oxygen interstitial defect in amorphous In-Ga-Zn oxide of metal composition In:Ga:Zn = 2:3:1, at a site where it rests at charge 0 as a peroxide ion, with O bonded to Ga at 1.93 Å, In at 2.18 Å, In at 2.41 Å, and O bonded to Ga at 2.04 Å, Ga at 2.25 Å by HSE06 (relaxed in HSE06) (remark: a learned potential made the glass; not checked against measurements, and a related check on crystals missed; the RPA puts such levels lower in energy; one site in one model) => E_c − ε(0/2−) 1.24 eV